Simulation summary

DyCsSe₂ in P6₃/mmc, hexagonal | r2SCAN+rVV10 | E_f -2.04 eV/atom
YLa₃Se₆ in R3̄c, rhombohedral | r2SCAN+rVV10 | E_f -2.27 eV/atom